Calculated properties

compound & space group & system & measured & theory & remark & result \\
\hline
C20H13Br2N & P-1 & - & - & HSE06+D3 & doubtful: two programs disagree under rVV10 & orientationally averaged effective hole mass (harmonic average) 9.038 m0 \\
NaO$_5$PZr & C2/c & +3.6% biaxial strain in the (001) plane & - & HSE06+BSE & - & median of the optical transition energies 8.762 eV \\
V$_7$W$_5$ & Cmmm & - & - & PBEsol & - & density of states N(E) averaged over approximately E$_F$ ± 0.4 eV 1.014 states/eV per atom \\
Co$_3$Cr & Pm-3m & - & - & r²SCAN & - & K$_0$ 293 GPa \\
LuCoGa5 & P4/mmm & +1.6% uniaxial strain along [110] & - & BLYP & - & density of states N(E) averaged over approximately E$_F$ ± 0.2 eV 0.297 states/eV per atom \\
HgK$_2$Rb$_3$Sb$_2$ & R-3m & - & - & PET-OMAD-S (machine-learned potential) & - & Hill-averaged shear modulus G$_H$ 6.69 GPa; VRH-averaged elastic modulus E 17.06 GPa; elastic constant C$_{11}$ 24.83 GPa; elastic constant C$_{12}$ 9.16 GPa; elastic constant C$_{13}$ 4.39 GPa; elastic constant C$_{33}$ 28.35 GPa \\
Ga$_2$PtSiSr & I4mm & at 10 GPa & - & AM05 & - & density of states N(E) averaged over approximately E$_F$ ± 0.2 eV 0.374 states/eV per atom \\
Mn3ZnSeTe3 & P3m1 & - & - & HSE06 & - & magnetic moment 1.9 Bohr magnetons per atom \\
A-type La$_2$O$_3$ & - & - & - & PET-OMat-S (machine-learned potential) & - & Hill-averaged shear modulus G$_H$ 36.18 GPa; VRH-averaged elastic modulus E 98.10 GPa; elastic constant C$_{11}$ 196.7 GPa; elastic constant C$_{12}$ 118.2 GPa; elastic constant C$_{13}$ 78.64 GPa; elastic constant C$_{33}$ 125.5 GPa \\
Al$_2$In & I4/mmm & - & - & HSE06 & doubtful: it relaxed to a cell whose proportions differ from the given one's by over 8% & density of states N(E) averaged over approximately E$_F$ ± 0.2 eV 0.375 states/eV per atom; Fermi-surface average of v$_F$ 13.60 10⁵ m/s \\
ordered GeSe$_{0.5}$Te$_{0.5}$ & Cm & +3% biaxial strain in the (001) plane & - & LDA & - & strain energy per atom 10.06 meV atom⁻¹; average in-plane normal stress (+ tensile, − compressive) 2.235 GPa \\
ordered Hf$_{0.5}$Zr$_{0.5}$Se$_{1.75}$Te$_{0.25}$ & Cm & at 6 GPa & - & HSE06+D3(BJ) & - & calculated energy gap 0.0 eV \\
As$_5$B$_6$Sb & Pm & - & - & GLLB-SC & doubtful & CBM effective mass 0.30 m0 \\
Ba2SrWS6 & C2/m & - & - & evGW@r2SCAN & - & calculated minimum direct band gap 1.475 eV \\
AgF$_5$Hg & C2/m & on the lattice of CuHgF5 & - & optB86b-vdW & - & calculated energy gap 0.0 eV \\
AlNiPdTi & P-6m2 & +1% biaxial strain in the (10-10) plane & - & PBEsol & doubtful: the differences between the cells may be largely numerical noise or rounding & density of states N(E) averaged over approximately E$_F$ ± 0.2 eV 0.742 states/eV per atom \\
ordered Mg$_{0.5}$Zn$_{0.25}$Hg$_{0.25}$S$_{0.25}$Se$_{0.75}$ & Pm & at 1 GPa & - & PBEsol & - & orientationally averaged effective hole mass (harmonic average) 0.255 m0 \\
CoGa$_2$Hf & Cmcm & -1% biaxial strain in the (100) plane & - & N12 & - & density of states N(E) averaged over approximately E$_F$ ± 0.2 eV 0.488 states/eV per atom \\
ScSe$_3$Si & R-3 & - & - & HSE06+D3 & - & calculated minimum direct band gap 2.205 eV \\
FeCoPI & - & sheet, +2% biaxial strain in its plane & - & r²SCAN & - & density of states N(E) averaged over approximately E$_F$ ± 0.2 eV 0.651 states/eV per atom \\
OSc$_4$Zr & C2/c & +4.5% uniaxial strain along [100] & - & vdW-DF3-opt2 & - & density of states N(E) averaged over approximately E$_F$ ± 0.4 eV 1.230 states/eV per atom \\
Cd$_4$Se$_5$Sn & I4/mmm & - & - & MACE-MPA-0 (machine-learned potential) & without LO-TO splitting & highest Γ-point phonon frequency 140 cm⁻¹ \\
orthorhombic Br$_3$CsPb & - & -2% uniaxial strain along [001] & - & r²SCAN & - & strain energy per atom 0.971 meV atom⁻¹; axial stress under uniaxial loading (tensile positive) -0.377 GPa \\
InN & - & +3.38% shear strain between [1-100] and [11-20] & - & optPBE-vdW & - & strain energy per atom 2.927 meV atom⁻¹; tangential stress 1.734 GPa \\
Fe2CoMn3 & P2/m & on the lattice of Fe2CoPt3 & - & r²SCAN & - & density of states N(E) averaged over approximately E$_F$ ± 0.2 eV 0.579 states/eV per atom; spin polarisation near the Fermi level -53.64 %; maximum spin magnetic moment on a single atom 3.842 μ_B \\
rhombohedral BiFeO$_3$ & - & +1.8% shear strain between [0001] and [11-20] & - & HSE06 & - & calculated energy gap 3.5 eV \\
pyrite-type N$_2$Si & - & -1.2% biaxial strain in the (001) plane & - & mBJ & doubtful & orientationally averaged effective hole mass (harmonic average) 0.722 m0 \\
tetragonal LaO$_4$V & - & +2.25% biaxial strain in the (001) plane & - & HSE06 & - & calculated minimum direct band gap 4.713 eV; strain energy per atom 7.579 meV atom⁻¹; average in-plane normal stress (+ tensile, − compressive) 3.615 GPa \\
MoO$_2$ & C2/m & - & MoO2 (P21/c): formation enthalpy -2.016 eV/atom (298 K) & BLYP & doubtful: it includes the strain energy of another functional's geometry & formation energy from the elements -1.9 eV atom⁻¹ \\
Ga$_7$N$_2$P$_5$ & I-4m2 & +2.25% uniaxial strain along [001], other dimensions held & - & r²SCAN & - & CBM effective mass 0.11 m0 \\
Hf$_4$RhRu & P4/mmm & - & - & PBEsol & - & density of states N(E) averaged over approximately E$_F$ ± 0.2 eV 0.743 states/eV per atom \\
PtTaTe$_5$ & Cmcm & -1.5% biaxial strain in the (010) plane & - & rev-vdW-DF2 & - & atomic volume 27 A^3/atom \\